Calculated properties

- Si–H oxidation in SiH(SiH$_3$)$_2$–H (Si model cluster) by HO$_2$⁻(aq), 3 further explicit waters, etchant at 1 mol/L, multistep oxidation: ωB97M-V/SMD//B3LYP-D4 (remark: this method missed its lab check; the change with temperature is unreliable; probably too high, as this functional overestimates saddles with a long O-O bond) Gibbs free energy barrier at 80 °C (largest rise from the reactants or any preceding minimum) 94.7 kJ mol⁻¹, log₁₀(k$_{TST}$/s⁻¹) per bond (80 °C, [etchant] = 1 M) -1.1
- Mn substituting for Co at the coincidence interface of Si-terminated CoSi2(111) with β-Si3N4(0001), one solute atom per 0.49 nm², matched at 4:1 surface cells, rotated by 0°, Si3N4 strained by -1.2% and -1.2%: r2SCAN (remark: not checked against measurements; an idealized interface, with no sites tried inside the Si3N4; the fracture surfaces are metastable) E$_{FS}$^seg, bulk CoSi$_2$ substitutional site to CoSi$_2$ fracture surface (negative if bound) -0.50 eV
- one Ir adatom on freestanding perfect h-BN monolayer with the in-plane lattice expanded by 4% biaxially: r2SCAN+rVV10 (remark: this method missed its lab check) maximum binding energy over all sites, relative to the free atom (positive = bound) 1.32 eV, saddle-point energy for permeation relative to the free atom 2.17 eV, adsorption energy at the most stable site relative to bulk Ir, negative if more stable than the bulk 6.26 eV, relative energy of the pass-through transition state (zero: Ir atom in its bulk) 9.75 eV
- gas-phase dissociative ionization e⁻ + nPrCHO → CH3CH2CH2CO⁺ + H + 2 e⁻, parent molecule: butanal: PBE0-D3(BJ)//ωB97X-D3(BJ) thermodynamic threshold (T = 0 K) 10.34 eV